## Ti2NbO6 (space group C2/m)
r2SCAN+U results
bulk modulus: 236 GPa

## FeBe4Al (space group F-43m)
DFT-LDA results
bulk modulus: 170 GPa

## K2MnF6 (space group P63mc)
r2SCAN+U results
bulk modulus: 29 GPa

## BaGaP2N5 (space group P212121)
r2SCAN+rVV10 results
bulk modulus: 165 GPa

## CoF2 (space group Pa-3)
DFT (r2SCAN) results
bulk modulus: 131 GPa
experiment: CoF2 (P42/mnm): bulk modulus 102 GPa

## Pb2MgMn2Se3Br4 (space group C2/m)
r2SCAN+U+rVV10 results
bulk modulus: 39 GPa

## GaAlN2 (space group I-42d)
r2SCAN+rVV10 results
bulk modulus: 206 GPa

## ScRh(BO3)2 (space group R-3)
DFT (r2SCAN) results
bulk modulus: 199 GPa

## K2Ag2Au (space group Immm)
DFT (r2SCAN) results
bulk modulus: 29 GPa

## KScVO4F (space group Pna21)
DFT (r2SCAN) results
bulk modulus: 48 GPa

## KCuO2 (space group Pmmm)
DFT (r2SCAN) results
bulk modulus: 64 GPa

## Ti3Pd2CdO (space group Fd-3m)
DFT (r2SCAN) results
bulk modulus: 161 GPa